DFT results

Formula & Space group & Method & Result \\
\hline
ordered GdI$_{0.5}$Cl$_{2.5}$ & Pm & r2SCAN+rVV10 & electron density of states mass 24 m_e; effective density of conduction states at 300 K 2.9e+21 per cm³; distance to the next conduction band of its spin 0.02 eV; distance to the conduction bottom of the other spin 0.62 eV; hole mass 1.4 m_e; hole density of states mass 3.9 m_e \\
CsSr$_2$Nb$_3$O$_{10}$ & P4/mmm & r2SCAN meta-GGA & electron density of states mass 0.89 m_e; effective density of conduction states at 300 K 2.1e+19 per cm³; distance to the next conduction band 0.51 eV; hole mass 3.4 m_e; hole density of states mass 7.2 m_e; effective density of valence states at 300 K 4.8e+20 per cm³ \\
Na$_4$PuO$_5$ & I4/m & r2SCAN meta-GGA & electron density of states mass 14 m_e; effective density of conduction states at 300 K 1.4e+21 per cm³; distance to the next conduction band of its spin 0.13 eV; hole density of states mass 29 m_e; effective density of valence states at 300 K 3.8e+21 per cm³; distance to the next valence band of its spin 0.75 eV \\
MgNiAs$_2$O$_7$ & P2$_1$/c & r2SCAN+U & electron density of states mass 0.45 m_e; effective density of conduction states at 300 K 7.7e+18 per cm³; distance to the next conduction band of its spin 0.28 eV; hole mass 17 m_e; hole density of states mass 16 m_e; effective density of valence states at 300 K 1.5e+21 per cm³ \\
Sc$_3$MoO$_7$ & C222$_1$ & r2SCAN+U & electron density of states mass 0.77 m_e; effective density of conduction states at 300 K 1.7e+19 per cm³; distance to the next conduction band of its spin 0.45 eV; distance to the conduction bottom of the other spin 0.50 eV; hole mass 2.0 m_e; hole density of states mass 1.2 m_e \\
TlFeF3 & Cmmm & r2SCAN+U & electron density of states mass 0.85 m_e; effective density of conduction states at 300 K 1.9e+19 per cm³; distance to the next conduction band of its spin 0.78 eV; hole density of states mass 30 m_e; effective density of valence states at 300 K 4.2e+21 per cm³; distance to the next valence band of its spin 1.82 eV \\
NaCoNbSe3 & P21/m & r2SCAN meta-GGA & electron density of states mass 2.1 m_e; effective density of conduction states at 300 K 7.4e+19 per cm³; distance to the next conduction band of its spin 0.07 eV; hole mass 2.4 m_e; hole density of states mass 4.8 m_e; effective density of valence states at 300 K 2.6e+20 per cm³ \\
HfTa(AsO$_4$)$_3$ & R3c & r2SCAN meta-GGA & electron density of states mass 3.5 m_e; effective density of conduction states at 300 K 1.7e+20 per cm³; distance to the next conduction band 0.08 eV; hole mass 7.0 m_e; hole density of states mass 12 m_e; effective density of valence states at 300 K 1.1e+21 per cm³ \\
Ti(SeO3)2 & R3 & r2SCAN+rVV10 & electron density of states mass 12 m_e; effective density of conduction states at 300 K 1e+21 per cm³; distance to the next conduction band 0.10 eV; hole mass 1.4 m_e; hole density of states mass 1.4 m_e; effective density of valence states at 300 K 4e+19 per cm³ \\
sodium tetrathiostannate (Na$_4$SnS$_4$) & P$\bar{4}$2$_1$c & r2SCAN meta-GGA & electron density of states mass 0.36 m_e; effective density of conduction states at 300 K 5.5e+18 per cm³; distance to the next conduction band 0.41 eV; hole mass 1.5 m_e; hole density of states mass 2.5 m_e; effective density of valence states at 300 K 1e+20 per cm³ \\
AgIn(HPO$_4$)$_2$ & P2$_1$/c & r2SCAN meta-GGA & electron density of states mass 0.49 m_e; effective density of conduction states at 300 K 8.5e+18 per cm³; distance to the next conduction band 0.55 eV; hole density of states mass 23 m_e; effective density of valence states at 300 K 2.7e+21 per cm³; distance to the next valence band 0.00 eV \\
K2Tl2MnCl6 & C2/m & r2SCAN+U+rVV10 & electron density of states mass 1.8 m_e; effective density of conduction states at 300 K 6.2e+19 per cm³; distance to the next conduction band of its spin 0.08 eV; hole mass 4.0 m_e; hole density of states mass 4.2 m_e; effective density of valence states at 300 K 2.2e+20 per cm³ \\
Na$_2$CuF$_6$ & P2$_1$/c & r2SCAN meta-GGA & electron density of states mass 26 m_e; effective density of conduction states at 300 K 3.3e+21 per cm³; distance to the next conduction band of its spin 0.55 eV; hole mass 23 m_e; hole density of states mass 15 m_e; effective density of valence states at 300 K 1.5e+21 per cm³ \\
Rb$_4$OsO$_4$ & I4/m & r2SCAN meta-GGA & electron density of states mass 15 m_e; effective density of conduction states at 300 K 1.4e+21 per cm³; distance to the next conduction band of its spin 0.56 eV; hole density of states mass 38 m_e; effective density of valence states at 300 K 5.8e+21 per cm³; distance to the next valence band of its spin 0.00 eV \\
KNa$_2$InCl$_4$ & P2/m & r2SCAN+rVV10 & electron density of states mass 1.0 m_e; effective density of conduction states at 300 K 2.5e+19 per cm³; distance to the next conduction band 1.03 eV; hole mass 1.9 m_e; hole density of states mass 4.8 m_e; effective density of valence states at 300 K 2.6e+20 per cm³ \\
Rb3Ca2SnCl9 & P-3m1 & r2SCAN+rVV10 & electron density of states mass 1.1 m_e; effective density of conduction states at 300 K 2.8e+19 per cm³; distance to the next conduction band 0.06 eV; hole mass 6.6 m_e; hole density of states mass 11 m_e; effective density of valence states at 300 K 8.8e+20 per cm³ \\